DFT results

formula; symmetry; system; theory; EA [eV]
Pb2ZrTiO6 (PZT 50/50); Amm2, no. 38; (010) surface, 8.0 Å film; DFT (PBEsol); 2.76
ordered Cd0.5Zn0.5O; P3m1, no. 156; (11-20) surface, 10.1 Å film; DFT (r2SCAN); 4.77